Computed values

Task: estimate the r2SCAN + SOC result for electron transport in orthorhombic Au1 Cs1 S1 (Cmcm, No. 63).
Answer: Seebeck coefficient at 300 K (doping 1e+18 per cm³) -453 μV/K, Seebeck coefficient at 300 K (doping 1e+19 per cm³) -258 μV/K, Seebeck coefficient at 300 K (doping 1e+20 per cm³) -89 μV/K and Seebeck coefficient at 300 K (doping 1e+21 per cm³) -37 μV/K

Task: estimate the r2SCAN + SOC result for free holes in triclinic H5 Na3 O16 Se4 (P-1, No. 2) (remark: The holes are so heavy that they may hop rather than move in bands, which the calculation assumes).
Answer: Seebeck coefficient at 300 K (doping 1e+18 per cm³) 806 μV/K, Seebeck coefficient at 300 K (doping 1e+19 per cm³) 607 μV/K, Seebeck coefficient at 300 K (doping 1e+20 per cm³) 409 μV/K and Seebeck coefficient at 300 K (doping 1e+21 per cm³) 208 μV/K

Q: What does HSE06 + SOC give for electron transport in monoclinic La1 O12 Y7 (C2/c, No. 15)?
A: The Seebeck coefficient at 300 K (doping 1e+18 per cm³) is -420 μV/K, the Seebeck coefficient at 300 K (doping 1e+19 per cm³) is -227 μV/K, the Seebeck coefficient at 300 K (doping 1e+20 per cm³) is -78 μV/K and the Seebeck coefficient at 300 K (doping 1e+21 per cm³) is -15 μV/K.

Q: What does HSE06 + SOC give for free holes in monoclinic RbH2PO4·H2O (P21/c, No. 14) (remark: The holes are so heavy that they may hop rather than move in bands, which the calculation assumes)?
A: The Seebeck coefficient at 300 K (doping 1e+18 per cm³) is 798 μV/K, the Seebeck coefficient at 300 K (doping 1e+19 per cm³) is 600 μV/K, the Seebeck coefficient at 300 K (doping 1e+20 per cm³) is 402 μV/K and the Seebeck coefficient at 300 K (doping 1e+21 per cm³) is 204 μV/K.

Task: estimate the HSE06 + SOC result for electron transport in monoclinic Sc2(CN2)3 (scandium carbodiimide) (C2/m, No. 12).
Answer: Seebeck coefficient at 300 K (doping 1e+18 per cm³) -594 μV/K, Seebeck coefficient at 300 K (doping 1e+19 per cm³) -396 μV/K, Seebeck coefficient at 300 K (doping 1e+20 per cm³) -198 μV/K and Seebeck coefficient at 300 K (doping 1e+21 per cm³) -38 μV/K

Q: What does HSE06 + SOC give for electron transport in scheelite-type barium tungstate (I41/a, No. 88)?
A: The Seebeck coefficient at 300 K (doping 1e+18 per cm³) is -678 μV/K, the Seebeck coefficient at 300 K (doping 1e+19 per cm³) is -481 μV/K, the Seebeck coefficient at 300 K (doping 1e+20 per cm³) is -289 μV/K and the Seebeck coefficient at 300 K (doping 1e+21 per cm³) is -133 μV/K.

Q: What does r2SCAN + SOC give for free holes in triclinic C16H14CdN6S4 (P-1, No. 2) (remark: The holes are so heavy that they may hop rather than move in bands, which the calculation assumes)?
A: The Seebeck coefficient at 300 K (doping 1e+18 per cm³) is 721 μV/K, the Seebeck coefficient at 300 K (doping 1e+19 per cm³) is 523 μV/K, the Seebeck coefficient at 300 K (doping 1e+20 per cm³) is 326 μV/K and the Seebeck coefficient at 300 K (doping 1e+21 per cm³) is 139 μV/K.

Task: estimate the r2SCAN + SOC result for free holes in tetragonal Ag2ZnSnS4 (silver zinc tin sulfide) (I-4, No. 82) (remark: The undoped crystal's own electrons and holes change the coefficient by 10 μV/K or more up to 10¹⁸ per cm³ at 900 K, and the second set's often at heavier doping and lower temperature too. Those values hang on the gap, and on giving electrons and holes the same relaxation time. r2SCAN usually makes a gap too narrow. HSE06 gives these bands a gap of 1.63 eV).
Answer: Seebeck coefficient at 300 K (doping 1e+18 per cm³) 504 μV/K, Seebeck coefficient at 300 K (doping 1e+19 per cm³) 314 μV/K, Seebeck coefficient at 300 K (doping 1e+20 per cm³) 166 μV/K and Seebeck coefficient at 300 K (doping 1e+21 per cm³) 71 μV/K

Q: What does r2SCAN + SOC give for electron transport in monoclinic F6 Ge1 Zr1 (P2/c, No. 13) (remark: The electrons are so heavy that they may hop rather than move in bands, which the calculation assumes)?
A: The Seebeck coefficient at 300 K (doping 1e+18 per cm³) is -732 μV/K, the Seebeck coefficient at 300 K (doping 1e+19 per cm³) is -533 μV/K, the Seebeck coefficient at 300 K (doping 1e+20 per cm³) is -337 μV/K and the Seebeck coefficient at 300 K (doping 1e+21 per cm³) is -150 μV/K.

Task: estimate the r2SCAN + SOC result for free holes in monoclinic Al1 Ca1 O6 Sc1 Si1 (C2, No. 5) (remark: The holes are so heavy that they may hop rather than move in bands, which the calculation assumes).
Answer: Seebeck coefficient at 300 K (doping 1e+18 per cm³) 757 μV/K, Seebeck coefficient at 300 K (doping 1e+19 per cm³) 558 μV/K, Seebeck coefficient at 300 K (doping 1e+20 per cm³) 361 μV/K and Seebeck coefficient at 300 K (doping 1e+21 per cm³) 167 μV/K

Task: estimate the r2SCAN + SOC result for electron transport in hexagonal Ca1 Sn1 Zn1 (P63/mmc, No. 194) (remark: The undoped crystal's own electrons and holes change the coefficient by 10 μV/K or more up to 10²¹ per cm³ at 300 K, up to 10²¹ at 600 K and up to 10²¹ at 900 K, and the second set's often at heavier doping and lower temperature too. Those values hang on the overlap, and on giving electrons and holes the same relaxation time. r2SCAN can close a real gap. HSE06 gives these bands no gap).
Answer: Seebeck coefficient at 300 K (doping 1e+18 per cm³) -32 μV/K, Seebeck coefficient at 300 K (doping 1e+19 per cm³) -32 μV/K, Seebeck coefficient at 300 K (doping 1e+20 per cm³) -36 μV/K and Seebeck coefficient at 300 K (doping 1e+21 per cm³) -43 μV/K

Q: What does r2SCAN + SOC give for electron transport in triclinic Cs1 H1 O7 S2 (P-1, No. 2)?
A: The Seebeck coefficient at 300 K (doping 1e+18 per cm³) is -425 μV/K, the Seebeck coefficient at 300 K (doping 1e+19 per cm³) is -233 μV/K and the Seebeck coefficient at 300 K (doping 1e+20 per cm³) is -79 μV/K.

Task: estimate the r2SCAN + SOC result for electron transport in triclinic As1 In2 O5 (P-1, No. 2).
Answer: Seebeck coefficient at 300 K (doping 1e+18 per cm³) -491 μV/K, Seebeck coefficient at 300 K (doping 1e+19 per cm³) -296 μV/K, Seebeck coefficient at 300 K (doping 1e+20 per cm³) -119 μV/K and Seebeck coefficient at 300 K (doping 1e+21 per cm³) -27 μV/K

Q: What does r2SCAN + SOC give for electron transport in monoclinic Ba1 Cl1 N3 (P21/m, No. 11)?
A: The Seebeck coefficient at 300 K (doping 1e+18 per cm³) is -509 μV/K, the Seebeck coefficient at 300 K (doping 1e+19 per cm³) is -313 μV/K, the Seebeck coefficient at 300 K (doping 1e+20 per cm³) is -136 μV/K and the Seebeck coefficient at 300 K (doping 1e+21 per cm³) is -30 μV/K.

Q: What does HSE06 + SOC give for electron transport in rhombohedral Ba3 Mo2 O9 (R-3c, No. 167)?
A: The Seebeck coefficient at 300 K (doping 1e+18 per cm³) is -725 μV/K, the Seebeck coefficient at 300 K (doping 1e+19 per cm³) is -526 μV/K, the Seebeck coefficient at 300 K (doping 1e+20 per cm³) is -327 μV/K and the Seebeck coefficient at 300 K (doping 1e+21 per cm³) is -119 μV/K.

Task: estimate the r2SCAN + SOC result for free holes in orthorhombic Bi1 Ga1 S3 (Ama2, No. 40).
Answer: Seebeck coefficient at 300 K (doping 1e+18 per cm³) 620 μV/K, Seebeck coefficient at 300 K (doping 1e+19 per cm³) 423 μV/K, Seebeck coefficient at 300 K (doping 1e+20 per cm³) 235 μV/K and Seebeck coefficient at 300 K (doping 1e+21 per cm³) 79 μV/K

Q: What does r2SCAN + SOC give for free holes in tetragonal Al1 Ca1 Ga1 Se4 (P4/nbm, No. 125)?
A: The Seebeck coefficient at 300 K (doping 1e+18 per cm³) is 591 μV/K, the Seebeck coefficient at 300 K (doping 1e+19 per cm³) is 393 μV/K, the Seebeck coefficient at 300 K (doping 1e+20 per cm³) is 204 μV/K and the Seebeck coefficient at 300 K (doping 1e+21 per cm³) is 59 μV/K.

Q: What does r2SCAN + SOC give for free holes in rhombohedral Rb1 S2 Sm1 (R-3m, No. 166)?
A: The Seebeck coefficient at 300 K (doping 1e+18 per cm³) is 507 μV/K, the Seebeck coefficient at 300 K (doping 1e+19 per cm³) is 314 μV/K, the Seebeck coefficient at 300 K (doping 1e+20 per cm³) is 157 μV/K and the Seebeck coefficient at 300 K (doping 1e+21 per cm³) is 54 μV/K.

Q: What does r2SCAN + SOC give for free holes in rhombohedral Na1 Sm1 Te2 (R-3m, No. 166) (remark: The undoped crystal's own electrons and holes change the coefficient by 10 μV/K or more up to 10¹⁸ per cm³ at 900 K, and the second set's often at heavier doping and lower temperature too. Those values hang on the gap, and on giving electrons and holes the same relaxation time. r2SCAN usually makes a gap too narrow. In the DFT code and without spin-orbit coupling, HSE06 gives these bands a gap of 1.72 eV)?
A: The Seebeck coefficient at 300 K (doping 1e+18 per cm³) is 413 μV/K, the Seebeck coefficient at 300 K (doping 1e+19 per cm³) is 229 μV/K, the Seebeck coefficient at 300 K (doping 1e+20 per cm³) is 111 μV/K and the Seebeck coefficient at 300 K (doping 1e+21 per cm³) is 27 μV/K.

Q: What does r2SCAN + SOC give for electron transport in Ruddlesden-Popper Ba2ZrS4 (remark: The undoped crystal's own electrons and holes change the coefficient by 10 μV/K or more up to 10¹⁸ per cm³ at 900 K, and the second set's often at heavier doping and lower temperature too. Those values hang on the gap, and on giving electrons and holes the same relaxation time. r2SCAN usually makes a gap too narrow. HSE06 gives these bands a gap of 1.35 eV)?
A: The Seebeck coefficient at 300 K (doping 1e+18 per cm³) is -452 μV/K, the Seebeck coefficient at 300 K (doping 1e+19 per cm³) is -254 μV/K and the Seebeck coefficient at 300 K (doping 1e+20 per cm³) is -71 μV/K.

Task: estimate the HSE06 + SOC result for electron transport in orthorhombic H4 Mg1 Rb2 (Pnma, No. 62).
Answer: Seebeck coefficient at 300 K (doping 1e+18 per cm³) -567 μV/K, Seebeck coefficient at 300 K (doping 1e+19 per cm³) -370 μV/K, Seebeck coefficient at 300 K (doping 1e+20 per cm³) -184 μV/K and Seebeck coefficient at 300 K (doping 1e+21 per cm³) -33 μV/K

Task: estimate the r2SCAN + SOC result for electron transport in orthorhombic Cu2 S1 Se2 Si1 (Cmc21, No. 36) (remark: The undoped crystal's own electrons and holes change the coefficient by 10 μV/K or more up to 10¹⁸ per cm³ at 900 K, and the second set's often at heavier doping and lower temperature too. Those values hang on the gap, and on giving electrons and holes the same relaxation time. r2SCAN usually makes a gap too narrow. HSE06 gives these bands a gap of 1.87 eV).
Answer: Seebeck coefficient at 300 K (doping 1e+18 per cm³) -428 μV/K, Seebeck coefficient at 300 K (doping 1e+19 per cm³) -265 μV/K, Seebeck coefficient at 300 K (doping 1e+20 per cm³) -150 μV/K and Seebeck coefficient at 300 K (doping 1e+21 per cm³) -48 μV/K

Q: What does HSE06 + SOC give for free holes in tetragonal Hg1 Se4 Si1 Tl2 (I-42m, No. 121)?
A: The Seebeck coefficient at 300 K (doping 1e+18 per cm³) is 493 μV/K, the Seebeck coefficient at 300 K (doping 1e+19 per cm³) is 296 μV/K, the Seebeck coefficient at 300 K (doping 1e+20 per cm³) is 114 μV/K and the Seebeck coefficient at 300 K (doping 1e+21 per cm³) is 24 μV/K.

Q: What does r2SCAN + SOC give for electrons in MgCu4Sn (F-43m) (remark: The undoped crystal's own electrons and holes change the coefficient by 10 μV/K or more up to 10²¹ per cm³ at 300 K, up to 10²¹ at 600 K and up to 10²¹ at 900 K, and the second set's often at heavier doping and lower temperature too. Those values, of which some even have their sign reversed, hang on the overlap, and on giving electrons and holes the same relaxation time. r2SCAN can close a real gap. HSE06 gives these bands no gap)?
A: The Seebeck coefficient at 300 K (doping 1e+18 per cm³) is 6 μV/K, the Seebeck coefficient at 300 K (doping 1e+19 per cm³) is 6 μV/K, the Seebeck coefficient at 300 K (doping 1e+20 per cm³) is 5 μV/K and the Seebeck coefficient at 300 K (doping 1e+21 per cm³) is 3 μV/K.